| Crystal | Symmetry | Case | Functional | Result |
|---|---|---|---|---|
| TiNbO4 | - | film with its surfaces parallel to the (110) planes, about 7 Å thick ({100} on the underlying tetragonal axes), with Se for the outermost O | PBEsol | work function φ 5.2 eV |
| KCuS | P63/mmc | Ag substituting for K, 1 in 8 | PET-OMat-S (machine-learned potential) | substitutional energy 2.2 eV |
| CaInVF6 | P312 | neutral O interstitial, 27-atom cell | PBEsol+U | total spin magnetic moment of the cell 4 μB; largest local spin magnetic moment μ_spin 1.508 μB |
| Cr3N2 | - | (0001) film, about 7 Å thick, with P for the outermost N | HSE06 | mean density of states in a window of roughly ±0.2 eV centred on EF 0.846 states/eV per atom |